## In6Te3SeS2, sheet
DFT (PBE) results
remark: doubtful: it includes the strain energy of another functional's geometry
E_mix (reference: In2TeSe and In2TeS sheets of the same type): -0.909 meV per atom